Computed values

We ran r2SCAN + spin-orbit coupling on free holes in Pb$_2$ZrTiO$_6$ (PZT 50/50) (space group No. 8) and found that its thermopower S with 1e+18 carriers/cm³ at 600 K is 567 μV K⁻¹, its thermopower S with 1e+19 carriers/cm³ at 600 K is 371 μV K⁻¹, its thermopower S with 1e+20 carriers/cm³ at 600 K is 200 μV K⁻¹ and its thermopower S with 1e+21 carriers/cm³ at 600 K is 108 μV K⁻¹. We ran r2SCAN + spin-orbit coupling on electrons in the conduction band of Ca$_2$Sb$_2$O$_7$ (calcium pyroantimonate) (space group No. 74) and found that its thermopower S with 1e+18 carriers/cm³ at 600 K is -448 μV K⁻¹, its thermopower S with 1e+19 carriers/cm³ at 600 K is -254 μV K⁻¹ and its thermopower S with 1e+20 carriers/cm³ at 600 K is -94 μV K⁻¹.